{"formula": "As2SSe2", "sg": "C2/m", "case": "at 2 GPa", "xc": "MN12-SX", "remark": "doubtful", "energy at which optical absorption first reaches 10 per micrometre [eV]": 1.656, "k at 589 nm": 1.260}
{"formula": "Te2O2SeS", "sg": "Pm", "case": "+2% biaxial strain in the (001) plane, other dimensions held", "xc": "HSE06+D3", "energy at which optical absorption first reaches 10 per micrometre [eV]": 3.186, "589 nm reflectivity [%]": 24.52, "index of refraction at 589 nm": 2.961, "k at 589 nm": 0.000, "index of refraction at 193 nm": 1.498, "k at 193 nm": 1.854}
{"formula": "tetragonal Tl2HfBr5I", "sg": "I4mm, tetragonal", "xc": "r2SCAN+rVV10", "energy at which optical absorption first reaches 10 per micrometre [eV]": 3.271, "589 nm reflectivity [%]": 16.59, "index of refraction at 589 nm": 2.374, "k at 589 nm": 0.000, "index of refraction at 193 nm": 1.964, "k at 193 nm": 1.658}
{"formula": "cubic TaCoSi", "sg": "F-43m, cubic", "xc": "HSE06", "energy at which optical absorption first reaches 10 per micrometre [eV]": 2.438, "589 nm reflectivity [%]": 44.26, "index of refraction at 589 nm": 4.974, "k at 589 nm": 0.006, "index of refraction at 193 nm": 2.284, "k at 193 nm": 2.726}
{"formula": "K2SI3Br3", "sg": "Fmm2", "xc": "r2SCAN", "energy at which optical absorption first reaches 10 per micrometre [eV]": 1.589, "589 nm reflectivity [%]": 35.47, "index of refraction at 589 nm": 3.343, "k at 589 nm": 1.363, "index of refraction at 193 nm": 2.096, "k at 193 nm": 0.262}
{"formula": "tetragonal ordered GaP0.75Sb0.25", "sg": "I-42m, tetragonal", "xc": "PBEsol", "energy at which optical absorption first reaches 10 per micrometre [eV]": 1.983, "589 nm reflectivity [%]": 41.90, "index of refraction at 589 nm": 4.551, "k at 589 nm": 0.718, "index of refraction at 193 nm": 1.068, "k at 193 nm": 2.707}
{"formula": "cubic Ag3PO4 (silver(I) phosphate)", "sg": "P-43n, cubic", "case": "under biaxial strain of +0.75% in the (001) plane", "experimental value": "unstrained Ag3PO4 (cubic H2_1, P-43n): refractive index 1.975 (at 589 nm)", "xc": "PBEsol", "energy at which optical absorption first reaches 10 per micrometre [eV]": 3.573, "589 nm reflectivity [%]": 15.43, "index of refraction at 589 nm": 2.274, "k at 589 nm": 0.188, "index of refraction at 193 nm": 1.804, "k at 193 nm": 0.969}
{"formula": "Sc2SiO5", "sg": "Pnma", "experimental value": "Sc2SiO5 (C2/c): refractive index 1.85 (at 589 nm, greatest principal value)", "xc": "PBEsol", "energy at which optical absorption first reaches 10 per micrometre [eV]": 4.773, "589 nm reflectivity [%]": 11.04, "index of refraction at 589 nm": 1.996, "k at 589 nm": 0.000, "index of refraction at 193 nm": 2.305, "k at 193 nm": 1.048}
{"formula": "wadsleyite (dimagnesium silicate)", "experimental value": "refractive index 1.702 (β, polycrystal, at 589 nm, mean index, very fine-grained pseudo-isotropic sample)", "xc": "r2SCANh", "energy at which optical absorption first reaches 10 per micrometre [eV]": 7.936, "589 nm reflectivity [%]": 5.853, "index of refraction at 589 nm": 1.638, "k at 589 nm": 0.000, "index of refraction at 193 nm": 1.811, "k at 193 nm": 0.002}
{"formula": "orthorhombic SeO2 (selenium(IV) oxide)", "sg": "Pmc21, orthorhombic", "case": "under biaxial strain of -0.75% in the (100) plane", "experimental value": "unstrained SeO2 (P42/mbc): refractive index 1.76 (at 589 nm)", "xc": "rev-vdW-DF2", "remark": "doubtful: it relaxed to a cell whose proportions differ from the given one's by over 8%", "energy at which optical absorption first reaches 10 per micrometre [eV]": 3.801, "589 nm reflectivity [%]": 16.82, "index of refraction at 589 nm": 2.391, "k at 589 nm": 0.000, "index of refraction at 193 nm": 1.800, "k at 193 nm": 1.590}
{"formula": "SrPbHf2O6", "sg": "Pmma", "case": "Pmma order with 33% unlike pairs", "xc": "r2SCAN", "energy at which optical absorption first reaches 10 per micrometre [eV]": 4.635, "589 nm reflectivity [%]": 15.04, "index of refraction at 589 nm": 2.267, "k at 589 nm": 0.000, "index of refraction at 193 nm": 2.462, "k at 193 nm": 1.447}
{"formula": "rhombohedral Mg3ZnSTe3", "sg": "R3m, rhombohedral", "xc": "r2SCAN", "energy at which optical absorption first reaches 10 per micrometre [eV]": 3.401, "589 nm reflectivity [%]": 20.14, "index of refraction at 589 nm": 2.627, "k at 589 nm": 0.053, "index of refraction at 193 nm": 2.098, "k at 193 nm": 1.977}